Calculated properties

## tetragonal Ge9C (I-4, #82)
DFT (r2SCAN) results
computed band-gap energy: 0.64 eV

## cubic lead(IV) oxide (Fm-3m, #225), pressurized to 1.5 GPa
hybrid DFT (HSE06) results
computed band-gap energy: 0.00 eV
experiment: PbO2 (β, P42/mnm) at ambient pressure: optical gap 1.7 eV

## cubic NaSr4Ta3O12 (Im-3m, #229)
DFT-PBEsol results
computed band-gap energy: 3.02 eV

## tetragonal Ir2NiCuAl2 (P4mm, #99), uniaxial strain ∥ [110]: -2.4%
DFT (r2SCAN) results
computed band-gap energy: 0.00 eV

## triclinic C9H6AuClN3PS3 (P-1, #2), pressurized to 6 GPa
HISS results
computed band-gap energy: 3.81 eV

## orthorhombic C3H5N3O8 (Cmc21, #36), biaxially strained by -0.5% in the (001) plane
revPBE0 results
computed band-gap energy: 6.42 eV

## cubic PuRh3 (Pm-3m, #221), biaxially strained by +3% in the (110) plane
DFT-PBEsol results
computed band-gap energy: 0.00 eV
experiment: unstrained PuRh3 (AuCu3 type, Pm-3m): band gap 0 eV (metallic, no gap)

## triclinic Zn2In2GaGe (P-1, #2), P-1 ordering, 33% unlike pairs
r²SCAN+SOC results
computed band-gap energy: 0.00 eV

## triclinic RbKAg2Cl6 (P-1, #2)
hybrid DFT (HSE06) results
computed band-gap energy: 0.00 eV

## lanthanum stannate pyrochlore
hybrid DFT (HSE06) results
computed band-gap energy: 4.48 eV
experiment: band gap 4.5 eV (pyrochlore)

## trigonal HgMnTe2 (P3m1, #156), constrained to the HgZnTe2 lattice
hybrid DFT (HSE06) results
remark: doubtful
computed band-gap energy: 0.78 eV

## triclinic C32H30O8S2 (P-1, #2), pressurized to 0.5 GPa
HSE06+D3(BJ) results
remark: doubtful: the cell isn't fully relaxed
computed band-gap energy: 1.25 eV